Task: estimate the scalar-relativistic PBE0 result for a free pair of neutral selenium and xenon atoms (lowest electronic state found, relative to the separated-atom limit) (remark: not checked against measurements).
Answer: interatomic potential at 1.3 Å 71.18 eV, interatomic potential at 1.4 Å 48.63 eV, interatomic potential at 1.5 Å 32.94 eV, interatomic potential at 1.6 Å 22.09 eV, interatomic potential at 1.8 Å 9.600 eV and interatomic potential at 2 Å 3.984 eV

Task: estimate the scalar-relativistic PBE0 result for a free pair of neutral gallium and bromine atoms (lowest electronic state found, relative to the separated-atom limit) (remark: not checked against measurements).
Answer: interatomic potential at 1.2 Å 47.30 eV, interatomic potential at 1.3 Å 29.87 eV, interatomic potential at 1.4 Å 18.20 eV, interatomic potential at 1.5 Å 10.34 eV, interatomic potential at 1.6 Å 5.061 eV and interatomic potential at 1.8 Å -0.799 eV

Q: What does scalar-relativistic Hartree-Fock give for a free pair of neutral potassium and tantalum atoms (lowest electronic state found, relative to the separated-atom limit) (remark: not checked against measurements; lacks spin-orbit coupling, which matters here)?
A: The interatomic potential at 1.6 Å is 16.45 eV, the interatomic potential at 1.8 Å is 8.442 eV, the interatomic potential at 2 Å is 4.593 eV, the interatomic potential at 2.2 Å is 2.718 eV, the interatomic potential at 2.4 Å is 1.742 eV and the interatomic potential at 2.6 Å is 1.051 eV.

Q: What does scalar-relativistic LDA give for an isolated pair of neutral As and Re atoms (lowest electronic state found, relative to the separate atoms) (remark: not checked against measurements; lacks spin-orbit coupling, which matters here)?
A: The interatomic potential at 1 Å is 184.5 eV, the interatomic potential at 1.1 Å is 115.4 eV, the interatomic potential at 1.2 Å is 72.91 eV, the interatomic potential at 1.3 Å is 45.59 eV, the interatomic potential at 1.4 Å is 27.29 eV and the interatomic potential at 1.5 Å is 14.82 eV.